First-principles data

crystal, space group, method, total magnetic moment per atom [μ_B/atom]
Co₅Pt₂, #12, HSE, 1.60